According to r²SCAN, ZnNi₃Th₂Si₄ (space group P4̄m2, No. 115) has a states at Fermi level with spin-orbit coupling of 0.29 per eV per atom.
According to r²SCAN+rVV10, C₁₄H₃₂B₂MnO₁₈ (space group P1̄, No. 2) has a Curie Weiss temperature of 0.11 K.
At the r²SCAN+rVV10 level, UMgBa₃S₆ (space group R3̄c, No. 167) shows an energy of formation of -2.21 eV per atom.
At the r²SCAN level, RhPt2Cu (space group P4/mmm) shows a volume of 14.1 Å³ per atom.
According to r²SCAN, Al₃PdRu₂ (space group P4/mmm, No. 123) has a permittivity at 633 nm (ε1) of 2.3 and a permittivity at 633 nm (ε2) of 9.1.
According to r²SCAN+rVV10, ZnAu₂Ba₆ (space group Fmmm, No. 69) has a colour CIELAB (L*) of 76, a colour CIELAB (a*) of 0.00, a colour CIELAB (b*) of 10 and a colour CIELAB (C*) of 10.
At the r²SCAN level, Ir₃SrBa₂O₁₂ (space group Cm, No. 8) shows a mean Bader charge (Ba) of 1.67 e, a mean Bader charge (Sr) of 1.65 e, a mean Bader charge (Ir) of 2.23 e and a mean Bader charge (O) of -0.97 e.
According to r²SCAN, Ni₂Nb₂GeSi (space group Pmc2₁, No. 26) has an interband ε2 (3 eV) of 15 and an interband ε2 (5 eV) of 13.
According to r²SCAN, Pd₂NiY₃ (space group P4/mmm, No. 123) has a reflectance (450 nm) of 37 %, a reflectance (550 nm) of 47 %, a reflectance (633 nm) of 55 % and a reflectance (650 nm) of 57 %.
According to r²SCAN shifted to the HSE06 gap, Lu₂Ba₃O₅Te (space group P4/mmm, No. 123) has an onset of direct absorption at 1 per μm of 3.49 eV, a theoretical onset above band gap of 0.48 eV, an onset of direct absorption at 10 per μm of 4.41 eV, a direct absorption at 589 nm of 0.00 per μm and an efficiency of an ideal solar cell 0.5 μm thick by direct absorption of 2.0 %.
At the r²SCAN+rVV10 level, C₉H₁₂OS₅ (space group P1̄, No. 2) shows a field gradient Vzz (O) of -19.0 ×10²¹ V/m², a field gradient's asymmetry (O) of 0.92, a quadrupole coupling size (O) of 11.7 MHz and a highest NQR line (O) of 3.15 MHz.
At the r²SCAN level, AlIr₄Ta₃ (space group P4/mmm, No. 123) shows a resistivity times mean free path along worst axis of 13.8 ×10⁻¹⁶ Ω m².
At the r²SCAN level, Pt₄NiFe₃ (space group Pmma, No. 51) shows a net moment of 1.51 μB per atom.
According to r²SCAN, MgCo5Ga4 (space group P4/mmm) has a net moment of 0.00 μB per atom.
At the r²SCAN+U level, Fe₅Li₆O₁₂ (space group C2, No. 5) shows a hole mass (at 10° from c) of 1.5 m_e, a hole mass (along b) of 2.8 m_e and a hole mass (at 10° from the normal to the bc plane) of 8.6 m_e.
At the r²SCAN level, Ta2VSb (space group Ama2) shows a plasma frequency of 2.09 eV, a rms Fermi velocity of 2.85 ×10⁵ m/s, a resistivity times mean free path of 34.3 ×10⁻¹⁶ Ω m², a lowest plasma frequency of 2.05 eV, a highest plasma frequency of 2.13 eV and a resistivity times mean free path along best axis of 33.1 ×10⁻¹⁶ Ω m².